DFT results

* aqueous conversion of [Fe(C3H5NO2S)(H2O)3]⁺ (octahedral, sextet, ligand bound by 1 amine N, 1 carboxyl O and 1 thiol S) to [Fe(C3H5NO2S)(H2O)4]⁺ (octahedral, sextet, ligand bound by 1 amine N and 1 thiol S), balanced by liquid water; ligand, in any protonation state: L-cysteinate: PBE0-D3(BJ)/SMD//B3LYP-D4 with no outer waters (remark: not checked against measurements; a ligand is largely a radical, so the oxidation state is only formal) standard Gibbs energy difference (products − reactants) at 25 °C 24.1 kJ mol⁻¹
* aqueous conversion of [Ni(C7H4O3)(H2O)4] (octahedral, triplet, ligand bound by 1 carboxyl O and 1 phenolic O) to [Ni(C7H4O3)(H2O)3] (square pyramidal, triplet, ligand bound by 1 carboxyl O and 1 phenolic O), balanced by liquid water; ligand, in any protonation state: salicylate: ωB97M-V/SMD//B3LYP-D4 with no outer waters (remark: not checked against measurements) standard Gibbs energy difference (products − reactants) at 25 °C 18.3 kJ mol⁻¹
* aqueous conversion of [Sr(OH)2(H2O)6] (distorted square antiprismatic, singlet) to [Sr(OH)2(H2O)4] (trigonal prismatic, singlet), reaction balanced with liquid water: ωB97M-V/SMD//B3LYP-D4 with no outer waters (remark: not checked against measurements) standard Gibbs energy difference (products − reactants) at 25 °C 11.9 kJ mol⁻¹
* the aqueous conversion of [Ga(C6H4O2)(OH)(H2O)3] (octahedral, singlet, ligand bound by 2 phenolic O) to [Ga(C6H4O2)(OH)(H2O)2] (trigonal bipyramidal, singlet, ligand bound by 2 phenolic O), balanced by liquid water; ligand, in any protonation state: catecholate: ωB97M-V/SMD//B3LYP-D4 with no outer waters (remark: not checked against measurements) standard Gibbs energy difference (products − reactants) at 25 °C 1.1 kJ mol⁻¹
* aqueous conversion of [Ga(C2H8N2)2(H2O)2]³⁺ (octahedral, singlet, ligand bound by 4 amine N) to [Ga(C2H8N2)(C2H9N2)(OH)(H2O)]³⁺ (trigonal bipyramidal, singlet, ligand bound by 3 amine N, protonated at amine N), balanced by liquid water; ligand, in any protonation state: ethylenediamine: r2SCAN-D4/SMD//B3LYP-D4 with no outer waters (remark: not checked against measurements) standard Gibbs energy difference (products − reactants) at 25 °C 18.3 kJ mol⁻¹
* the aqueous conversion of [Cu(C6H5O7)(H2O)3]⁻ (octahedral, doublet, ligand bound by 1 alcohol OH and 2 carboxyl O, protonated at coordinated alcohol O) to [Cu(C6H5O7)(H2O)2]⁻ (square pyramidal, doublet, ligand bound by 1 alcohol OH and 2 carboxyl O, protonated at coordinated alcohol O), balanced by liquid water; ligand, in any protonation state: citrate: PBE0-D3(BJ)/SMD//B3LYP-D4 with no outer waters (remark: not checked against measurements) standard Gibbs energy difference (products − reactants) at 25 °C -4.8 kJ mol⁻¹
* aqueous conversion of [TiO(OH)4]²⁻ (distorted square pyramidal, singlet) to [TiO2(OH)2]²⁻ (tetrahedral, singlet), reaction balanced with liquid water: r2SCAN-D4/SMD//B3LYP-D4 with no outer waters (remark: not checked against measurements) standard Gibbs energy difference (products − reactants) at 25 °C 19.2 kJ mol⁻¹
* the aqueous conversion of [Mn(C3H4N2)(OH)(H2O)4]⁺ (distorted octahedral, sextet, ligand bound by 1 ring N, protonated at ring N) to [Mn(C3H3N2)(H2O)5]⁺ (octahedral, sextet, ligand bound by 1 ring N), balanced by liquid water; ligand, in any protonation state: imidazole: ωB97M-V/SMD//B3LYP-D4 with no outer waters (remark: not checked against measurements) standard Gibbs energy difference (products − reactants) at 25 °C -4.5 kJ mol⁻¹